DFT results

CsRbMg₂Bi₂ (P4mm, tetragonal)
functional: DFT-LDA
directionally averaged hole effective mass (harmonic mean): 0.368 m_0

K₅AgO₂S (P4/mmm, tetragonal)
functional: SCAN+rVV10
remark: doubtful
directionally averaged hole effective mass (harmonic mean): 2.323 m_0

Li₃VTe₄ (P4̄3m, cubic)
functional: r2SCAN meta-GGA
directionally averaged hole effective mass (harmonic mean): 1.122 m_0

cobalt phosphosulfide (Pmn2₁, orthorhombic)
functional: MS2
directionally averaged hole effective mass (harmonic mean): 0.391 m_0